Computed values

compound; space group; system; theory; remark; CBM effective mass [m₀]
ScGa2AlO6; R3, No. 146; -; LDA; -; 0.40
Bi2Te3; -; 2D slab, uniaxially strained by +3% along a shortest lattice vector, transverse dimensions unchanged; GGA-PBEsol; -; 0.08
anhydrite (CaSO4); Cmcm; +1.6% uniaxial strain along [100]; LDA; -; 0.53
CsTlIBr; P4/mmm, No. 123; -; r²SCAN; -; 0.49
Mg2GeO4; P-3m1, No. 164; (0001) plane strained biaxially by -1%; r²SCAN; -; 0.40
Pb2ZrSnO6; Pmm2, No. 25; -; GGA-PBE; -; 0.44
ordered Ba0.5Sr0.5TiO3; Amm2, No. 38; (001) plane strained biaxially by +3%; GGA-PBE; -; 0.64
delafossite CuRhO2; -; -; r²SCAN; -; 0.56
La3YO6; R-3; -3% biaxial strain in the (0001) plane, other dimensions held; GGA-PBE; -; 0.62
Bi5Sb3Se12; Pm; +5.4% shear strain between [100] and [010]; PBE+D3(BJ); doubtful: the k-points may have missed a band edge, or a crossing of bands; 0.59
ordered MoSe1.5Te0.5; P3m1, No. 156; (0001) plane strained biaxially by +0.75%; r²SCAN; doubtful; 0.55
h-BN; P63/mmc; -; SCAN; -; 0.53
InB2N3; P63/mcm, No. 193; -; r²SCAN+rVV10; -; 0.80
ordered Sn0.5Si0.5O2; P21/c, No. 14; under uniaxial strain of +2% in the [100] direction; TPSS; -; 0.28
ordered CdS0.5Se0.25Te0.25; Cm, No. 8; (001) plane strained biaxially by -3%; MS2; -; 0.11
BiTaCl8; P2, No. 3; -; r²SCAN; -; 2.44